Calculated properties

r2SCAN+rVV10 gives O-deficient orthorhombic Pca2_1 ZrO2 with uncompensated vacancies on 1.56% of the O sites (Zr32O63 cell, film with (001) orientation at -2% equibiaxial strain) a V per cation of 32.95 Å³, a mean displacement of the anions along the polar axis from the cubic fluorite positions of 0.313 angstrom and a (σ_xx + σ_yy)/2 with z along the plane normal, tensile positive of -9.7 GPa.

LDA on r2SCAN+rVV10 geometries predicts that a short-circuited Ru(0001)/Hf0.5Zr0.5O2(111)/Ru(0001) capacitor with a polar Pca2_1 film (6 cation planes thick, ordered alloy, hcp Ru strained to fit the film, abrupt single-domain model, polarization counted from cubic fluorite, polarized from bottom to top, with one added H atom just above cation plane 1 from the bottom (by its place in the cubic fluorite), one per 45 Å², neutral cell) (remark: not checked against measurements) has a formation energy of the added H (relative to H2 at 0 K, uncorrected) of 0.25 eV.

r2SCAN+rVV10 predicts that a shorted thin-film capacitor of wurtzite-structured GaN(0001) with Hf-terminated HfN(111) as top and bottom electrodes (8 cation planes thick, rock-salt HfN strained to fit the film, single domain, planes counted from the interface that the polarization points away from) (remark: not checked against measurements; an interface reacted) has a polar cation–anion off-centring along the film normal in cation layer 7 of 0.64 angstrom and a polar cation–anion off-centring along the film normal in cation layer 8 of -1.91 angstrom.

RPBE//rev-vdW-DF2 gives RhH(PF3)4* dissociation into RhH(PF3)3* and PF3* on P-precovered Rh(111) (5.1 P/nm²) (cell cross-section 1.57 nm^2) (remark: the reactant is unbound in this method, so this means little) an activation barrier relative to the adsorbed reactant of 1.18 eV.